First-principles data

With HISS, we obtain for a V_S+NH defect near the interface of a-HfO2 on single-layer MoS2 (1.5 Å from interface 1, on the MoS2 monolayer side) (remark: one site in one model; the passivant doesn't stay bonded at the defect; includes a wider rearrangement of the stack; not checked against measurements) a passivation reaction energy (negative if exothermic) exchanging atoms with N2 molecules and H2 molecules (Fermi level at mid-gap of monolayer MoS2) of -3.18 eV and a passivation reaction energy (negative if exothermic) from NH3, releasing H2 (Fermi level at mid-gap of monolayer MoS2) of -1.95 eV. Calculations on a regular Si-Si bond with added NH near the interface of SiO2 on Si0.75Ge0.25(001) strained to Si (z = 1.6 Å into Si0.75Ge0.25, with z = 0 at interface 1) with HSE06 (remark: one site in one model; a lower structure may be missing; not checked against measurements) yield a passivation reaction energy (exothermic negative), exchanging atoms with N2 and H2 gas molecules, Fermi level at mid-gap of Si0.75Ge0.25 of -1.18 eV and a passivation reaction energy (negative if exothermic) from NH3, releasing H2 (Fermi level at mid-gap of Si0.75Ge0.25) of -0.07 eV.